Simulation summary

Crystal  Symmetry  System  Method  Semilocal ionisation energy [eV]  Semilocal electron affinity [eV]
In3O4F  P-3  (0001) surface  r2SCAN+rVV10  8.64  6.81
Li$_2$ZnSiSe$_4$  Pmn2$_1$  (010)-oriented surface, against: water  r2SCAN+rVV10  5.54  3.08